At the r2SCAN meta-GGA level, tetragonal VCo₆Ge (space group P4/mmm, #123) (remark: doubtful) shows a magnetic moment of 0.78 μB/atom.
According to DFT (PBEsol), Sr2ScO3F (space group P4/nmm) has a hole eff. mass (directional harmonic avg.) of 1.700 m_e.
At the DFT-LDA level, tetragonal YGa₂ (space group I4₁/amd, #141) shows an average DOS within approximately ±0.2 eV of the Fermi level of 0.461 states/eV per atom.
According to r2SCAN meta-GGA, rhombohedral Cd₃MnS₂Se₂ (space group R-3m, #166) has an electron spin polarization in an energy window around E_F of 71.36 % and a highest spin moment of any atom of 4.375 μB.
According to DFT (PBEsol), orthorhombic Sr₄Rh₃P (space group Pmm2, #25) has a lowest q = 0 optical phonon frequency ν_opt (minus sign if imaginary) of 35.50 cm⁻¹.
At the r2SCAN meta-GGA level, Ga6NP3As2 (space group Pm) shows a mean distance between the Ga site and its first-shell neighbors of 2.308 Å.
According to PET-MAD-S 1.6 (machine-learned potential), rhombohedral Mg₂Hg₂SSe₃ (space group R3m, #160) has a cell volume per atom of 27.1 Å3/atom.
At the DFT (PBEsol) level, cubic CaPbSn₂O₆ (space group Fm-3m, #225) shows a calculated energy gap of 1.54 eV.
According to r2SCAN meta-GGA, tetragonal Pd₅Cu (space group P4/mmm, #123) has an elastic stiffness coefficient c33 of 204.1 GPa, an elastic stiffness coefficient c44 of 77.42 GPa, a ν_H of 0.385, a longitudinal wave velocity of the polycrystalline aggregate of 4.620 km/s, a transverse elastic wave velocity in the polycrystal of 1.996 km/s and a Debye temperature Θ_D from the average sound velocity of 275.8 K.
At the r2SCAN meta-GGA level, monoclinic Sr₂Zr₃O₈ (space group C2/m, #12) shows a hole eff. mass (directional harmonic avg.) of 2.255 m_e.
According to r2SCAN meta-GGA, ZrIrGa5 (space group P4/mmm) has an a of 4.222 Å, a length of lattice vector c of 6.684 Å, a density ρ of 8.810 g cm⁻³, a mean nearest-neighbor separation of 2.624 Å, a d_min(Ir–first shell) of 2.519 Å and a longest Ir–neighbour distance in the first coordination sphere of 2.519 Å.
At the DFT-LDA level, trigonal Ga₄Al₄TeSe₇ (space group P3m1, #156) shows a hole eff. mass (directional harmonic avg.) of 0.267 m_e.
According to DFT (PBEsol), rhombohedral CaCdC₂O₆ (space group R-3, #148) has a heat of formation of -1.87 eV atom⁻¹.
According to r2SCAN meta-GGA, hexagonal UPdSn (space group P6/mmm, #191) (remark: without LO-TO splitting) has a highest-frequency Γ mode without LO–TO splitting of 245 cm⁻¹.
At the r2SCAN meta-GGA level, hexagonal InGaS₃ (space group P6₁, #169) (+1% biaxial strain in the (0001) plane) shows a hole eff. mass (directional harmonic avg.) of 1.873 m_e, an E_strained − E_unstrained of 0.665 meV per atom and an average in-plane normal stress (+ tensile, − compressive) of 0.554 GPa.
At the PET-OMat-S (machine-learned potential) level, trigonal HfNbCGe (space group P-3m1, #164) (+2.4% biaxial strain in the (11-20) plane) shows a cell volume per atom of 15.7 Å3/atom.